First-principles data

* rhombohedral ZrNb(PO₄)₃ [R3c]: r2SCAN meta-GGA powder d 1.44 pm/V, largest d with pump and harmonic polarised alike 2.48 pm/V, Miller ratio 0.149 pm/V
* orthorhombic La₃InS₆ [P2₁2₁2]: r2SCAN meta-GGA powder d 1.36 pm/V, largest d with pump and harmonic polarised alike 1.86 pm/V, Miller ratio 0.006 pm/V
* orthorhombic SrGeSe₂ [Pmc2₁]: r2SCAN meta-GGA powder d 46.4 pm/V, largest d with pump and harmonic polarised alike 80.5 pm/V, Miller ratio 0.072 pm/V
* triclinic Ba₆Nb₂O₁₁ [P1]: r2SCAN meta-GGA powder d 0.62 pm/V, largest d with pump and harmonic polarised alike 1.15 pm/V, Miller ratio 0.022 pm/V
* tetragonal SrCuPS₄ [I4̄]: r2SCAN meta-GGA powder d 31.4 pm/V, largest d with pump and harmonic polarised alike 43.0 pm/V, Miller ratio 0.414 pm/V
* orthorhombic AgB₃O₅ [Pna2₁]: r2SCAN meta-GGA powder d 1.09 pm/V, largest d with pump and harmonic polarised alike 1.87 pm/V, Miller ratio 0.093 pm/V
* tetragonal Ta₉O₂₁(PO₄) [I4̄]: r2SCAN meta-GGA powder d 0.45 pm/V, largest d with pump and harmonic polarised alike 0.62 pm/V, Miller ratio 0.011 pm/V
* monoclinic Ge₂TeS₂ [Cc]: r2SCAN meta-GGA powder d 78.3 pm/V, largest d with pump and harmonic polarised alike 141 pm/V, Miller ratio 0.499 pm/V